Simulation summary

We ran r²SCAN+U on triclinic Mn<sub>5</sub>Nb(PO<sub>4</sub>)<sub>6</sub> [P1, No. 1] and found that its bulk modulus is 116 GPa.